First-principles data

At the RPBE + transition-state theory with r²SCAN vibrations level, AlPt [P2_13] (stoichiometric compound) (remark: the same calculation in r2SCAN missed its lab check on diffusion in compounds; a lower path may exist) shows an activation energy for net-transport (non-tracer) diffusion of whole formula units at 300 °C of 3.50 eV, a lg(D/(cm²/s)) for net, non-tracer transport of entire formula units, T = 100 °C of -46.8, a lg(D/(cm²/s)) for net, non-tracer transport of entire formula units, T = 300 °C of -30.3 and a lg(D/(cm²/s)) for net, non-tracer transport of entire formula units, T = 400 °C of -25.8.